First-principles data

HfSiO4 (I41/amd), La on Hf's site next to Ti on Hf's site, in its lowest form at each charge
functional: HSEsol
remark: not checked against measurements
transition level above valence band (0/-1): 0.91 eV
pressure coefficient of the transition level's height above the valence band (0/-1): 0 meV/GPa
pressure coefficient of the transition level's depth below the conduction band (0/-1): 22 meV/GPa